Simulation summary

| Compound | Space group | Functional | Result |
|---|---|---|---|
| InMoS3 | P312 | rev-vdW-DF2 | formation energy -0.77 eV atom⁻¹ |
| orthorhombic FeNbO₄ | P2₁2₁2, No. 18 | r2SCAN+U | density 5.36 g cm⁻³; decomposition energy ΔEd (compound minus competing phases) 40 meV atom⁻¹ |